First-principles data

RPBE run on NiEuSb in P63/mmc, hexagonal, (0001)-oriented surface finished: DFT-RPBE adsorption energy E_ads of C = 3.42 eV, DFT-RPBE adsorption energy E_ads of O = -1.03 eV, RPBE adsorption energy difference E_ads(C) − E_ads(O) = 4.45 eV
r2SCAN (Freysoldt) run on threefold-coordinated oxygen vacancy adjacent to Ti in HfO2 at Δμ(O) = −4.5 eV (remark: Fermi level 2 eV below the conduction edge) finished: ΔE_form = 1.51 eV